| Formula | Space group | System | Theory | Remark | Result |
|---|---|---|---|---|---|
| Cd4SSe3 | Pmm2 | S(Se)^0 (site 2 of 2), simulation box of 32 atoms | DD-RSH-CAM | - | theoretical largest spacing between adjacent energy levels near the Fermi level 1.991 eV; theoretical HOMO-LUMO gap 1.991 eV |
| Ca2SeTe | P4/mmm | V(Ca)^0 (next to 2 Se and 4 Te), simulation box of 32 atoms | rev-vdW-DF2 | - | theoretical largest spacing between adjacent energy levels near the Fermi level 1.807 eV; theoretical HOMO-LUMO gap 0.000 eV |
| Ga2SSi | I-42d | Ge(Ga), 1 out of 20 | DFT-LDA | doubtful: the moment doesn't fit the electron count, so bands are partly filled on this k-mesh | theoretical largest spacing between adjacent energy levels near the Fermi level 0.712 eV; theoretical HOMO-LUMO gap 0.000 eV |
| Cl6Mg2Mn | - | Mg(Cl)^0 (next to 2 Mg and 1 Mn) in a sheet, simulation box of 27 atoms | HSE06 hybrid DFT | - | theoretical largest spacing between adjacent energy levels near the Fermi level 1.922 eV; theoretical HOMO-LUMO gap 1.289 eV; total spin magnetic moment of the cell 16 μB; largest local magnetic moment (spin contribution) 4.712 μB |